tetragonal ZrRh5Si (space group P4/mmm, No. 123), rhodium-site iron (11-fold site), 1 in 20; r2SCAN+rVV10; DOS within ~0.4 eV of E_F: 0.756 states/eV per atom; spin polarization P close to the Fermi level: -0.53 %; total magnetization of the cell: 3.421 μ_B; largest local magnetic moment (spin contribution): 3.192 μ_B